Calculated properties

When P substituting for Se in Sb4SeS5 (space group P21/m) (1 in 4) is calculated with PBE+D3 (remark: doubtful: it includes the strain energy of another functional's geometry), the substitution energy is 1.54 eV.